ordered Hf0.5Zr0.5O2 (Pc), V_O, polar orthorhombic phase, Hf and Zr in alternate (001) planes, charge +1, spin 1/2, on the O site with 1 Hf and 2 Zr at a mean 2.11 Å, about C1 symmetry, nucleus: O with 2 Zr at 2.06 to 2.13 Å and 1 Hf at 2.15 Å, 2.13 Å from the atom with the most spin by HSE06 hybrid DFT → ¹⁷O principal hyperfine coupling constant (smallest in magnitude) -5.58 MHz, intermediate-magnitude principal value of the ¹⁷O hyperfine tensor -5.74 MHz, largest-magnitude principal value of the ¹⁷O hyperfine tensor -15.2 MHz, core-polarization contribution to the ¹⁷O isotropic hyperfine coupling constant 2.24 MHz
C-for-S substitution in suspended single-layer penta-PdS2 by HSE06 hybrid DFT → equilibrium charge state at midgap 0.00 e, unique stable charge state 0.00 e
Ge (Fd-3m) doped with 1.56 at.% substitutional B (6.8×10²⁰ cm⁻³), periodically repeated neutral dopants, lattice constants fixed at the undoped r2SCAN values, no SOC, L-point conduction band edge by LAK on r2SCAN geometries (remark: the same calculation in HSE06 missed its lab check) → calculated ΔE_g (undoped host, same hole density, jellium background) 0.003 eV, absorption-edge blueshift for the pristine host with as many holes and a uniform compensating background 0.592 eV, hole optical mass in the jellium-doped pure host at equal carrier density 0.297 mₑ, unscreened plasma energy of the undoped host at the same hole concentration with a jellium background 1.78 eV
diamond cubic Si (Fd-3m), Se_Si-H_i complex, charge 0, C3v symmetry, local vibrational mode: the highest of 2, mainly a stretch of Si-H by r2SCAN meta-GGA (remark: a nearby empty level may soften the modes too much) → Δω_harm (H→D at the defect) -549.7 cm^-1, harmonic H/D frequency ratio with the defect's H replaced by D 1.394, ²⁸Si→³⁰Si isotope shift of the harmonic frequency for one Si atom 1.52 Å from the defect's H -1.8 cm^-1
Si0.5Ge0.5(100)-(2×1) with one Cl per dimer atom, etch step (*Si)2GeCl2 + H(g) → (*Si)GeHCl2 + *Si• (H• breaking the Ge-Si back bond, from the Ge side; once the site has reacted with 1 Cl2), Ge site with initial d(Ge–Cl) = 2.14, 2.24 Å and d(Ge–Si) = 2.37, 2.46 Å, 1.22 nm² supercell by rev-vdW-DF2//r2SCAN+rVV10 (remark: not checked against measurements; includes the strain of a crowded layer; one random arrangement of the alloy) → energy change from the separated reactants to the product -1.91 eV, energy of reaction at the most stable site found, referenced to the separated reactants -2.08 eV
amorphous InGaZnO4 with a low mass density of 4.75 g cm⁻³, O atom (bonded to 2 In and 1 Ga; 1.75 Å from the defect) at interstitial H (charge -1; as a hydroxyl; nearest metals Zn at 2.3 Å, Ga at 2.3 Å, In at 2.6 Å, In at 2.8 Å and In at 2.8 Å) by HSE06 on r2SCAN geometries (remark: such values missed their lab check; a learned potential made the glass; it may ionize in a larger cell; metals trap two of the electrons, and in HSE06 such forms are almost never as stable as charge +1; includes a lasting rearrangement of the glass) → ¹⁷O quadrupole coupling constant (C_Q) 4.47 MHz
Si-doped InP (F-43m, 3.1×10²⁰ cm⁻³, 1.56% of In sites substituted), periodic dopant array, charge state q = 0, cell fixed to the undoped r2SCAN+rVV10 lattice, no SOC by TASK on r2SCAN geometries (remark: not checked against measurements) → ε_F − ε_c for rigid undoped-host bands at matched electron concentration 0.641 eV, density of states at E_F with the host bands unperturbed and E_F shifted to give the same electron concentration 2.7e+21 per eV per cm³
amorphous In-Zn-O with In:Zn = 1:5, Zn atom (with a share of the trapped electrons; neighbours O at 1.92, 1.94 and 1.98 Å; nearest metal Zn at 2.69 Å; 2.18 Å from the defect) at an O vacancy (charge 0; the missing O was bonded to 3 In and 2 Zn; nearest metals In at 1.5 Å, Zn at 2.2 Å, Zn at 2.3 Å, In at 2.6 Å and In at 2.6 Å) by HSE06 on r2SCAN geometries (remark: such values missed their lab check; a learned potential made the glass; the sign means little, as η is near 1) → ⁶⁷Zn quadrupole coupling C_Q (eQV_zz/h) 16.7 MHz, quadrupolar asymmetry 0.94
Al(C2H5)(acac) adsorbed on Al-terminated θ-CuAl2(001), acac: acetylacetonate by RPBE//rev-vdW-DF2 (remark: the same calculation in rev-vdW-DF2 missed its lab check) → formation energy relative to Al(s), CH4(g), H2O(g) and H2(g) 5.76 eV
non-crystalline GeO2, reaction Ge-O + HF → Ge-F + H-O of one molecule with one Ge-O bond, for cleavage of one 1.73 Å bond selected for a low transition-state energy, where the attacked Ge has 4 O neighbors and the departing O has 2 Ge neighbors, with an Ge–O–Ge angle of 130° by PBE0-D3(BJ) on r2SCAN+rVV10 geometries (remark: the same calculation in r2SCAN+rVV10 missed its lab check on reaction energies; a learned potential made the glass; other bonds change too; the attacked bond doesn't fully break) → ΔE_r with respect to the isolated gas molecule and the empty glass host (exothermic if < 0) -0.07 eV
amorphous In2O3 (a-In2O3), In atom (neighbours O at 2.08, 2.09, 2.14, 2.18 and 2.20 Å; nearest metal In at 3.16 Å; 2.32 Å from the defect) at an O vacancy (charge +2; the missing O was bonded to 4 In; nearest metals In at 2.3 Å, In at 2.5 Å, In at 2.5 Å, In at 2.6 Å and In at 3.1 Å) by LAK on r2SCAN geometries (remark: such values missed their lab check, which had only other elements; a learned potential made the glass) → indium-115 quadrupolar coupling C_Q -200 MHz, quadrupolar asymmetry 0.60
the aqueous oxidation of the Si-H bond of SiH(SiH3)2-H (a cluster model of silicon) by Br2, 3 further explicit waters, etchant at 1 mol/L, one-step oxidation by ωB97M-V/C-PCM//B3LYP-D4 (remark: this method missed its lab check; no saddle was found, so a constrained structure stands in for it) → Gibbs energy of the transition state relative to the separated reactants (Si-O forms, H-Br forms, Si-H breaks, Br-Br breaks and H transfer, 25 °C) 47.9 kJ/mol
an adlayer of SiH3 on Si-terminated TiSi(210) (axes b < c < a), 0.97 nm² cell by r2SCAN+rVV10//rev-vdW-DF2 (remark: not checked against measurements) → average formation energy per adsorbate at a coverage of 1.0 nm⁻², relative to gas-phase SiH4 and H2 -1.01 eV, average formation energy per adsorbate at a coverage of 2.1 nm⁻², relative to gas-phase SiH4 and H2 -1.05 eV, average formation energy per adsorbate at a coverage of 3.1 nm⁻², relative to gas-phase SiH4 and H2 -1.04 eV, average formation energy per adsorbate at a coverage of 4.1 nm⁻², relative to gas-phase SiH4 and H2 -0.99 eV, average formation energy per adsorbate at a coverage of 5.1 nm⁻², relative to gas-phase SiH4 and H2 -0.92 eV, average formation energy per adsorbate at a coverage of 6.2 nm⁻², relative to gas-phase SiH4 and H2 -0.77 eV
SiO2/relaxed Si0.75Ge0.25(001), mean line of the regular Ge atoms inside the Si0.75Ge0.25 in a stack by PBEsol on HSE06 geometries (remark: one small model of the interface; the alloy is an ordered stand-in) → RMS deviation of per-atom initial-state Ge 2p shifts from their mean 0.03 eV
bare Mo(110) surface relative to amorphous InGaZnO4 with 6.9 OH nm⁻², initial uptake of Mo(CO)6 with no inhibitor, at 10 Pa precursor by transition-state theory on optB88-vdW//r2SCAN+rVV10 (no better than guessing on published processes) (remark: r2SCAN+rVV10 missed its lab check on sticking probabilities; first steps on ideal surfaces, not a film's selectivity; one patch of a glass that a learned potential made; the slab has a lower form; this approach missed its lab check on selectivity; uptake on Mo(110) may be too high) → orders of magnitude by which uptake on Mo(110) is faster than on InGaZnO4 at 150 °C 7.9, orders of magnitude by which uptake on Mo(110) is faster than on InGaZnO4 at 250 °C 7.2, orders of magnitude by which uptake on Mo(110) is faster than on InGaZnO4 at 350 °C 6.7
β-Si3N4(0001) surface with 6.0 NH2 and 6.0 NH groups per nm², Cl atom (bonded to Si; Cl-Si 2.28 Å; one of 2 alike) of intact adsorbed Si2Cl6, coverage 0.67 × 10¹⁴ cm⁻² by r2SCAN ΔSCF on r2SCAN+rVV10 geometries (remark: not checked against measurements) → Cl 2p3/2 XPS chemical shift referenced to the Cl atom bonded to Si in the free Si2Cl6 molecule -4.13 eV, Cl 2p3/2 CLS in the initial-state approximation, relative to Cl bonded to Si in isolated Si2Cl6 molecules -2.85 eV, final-state contribution to the Cl 2p3/2 core-level shift relative to Cl bonded to Si in gas-phase Si2Cl6 -1.28 eV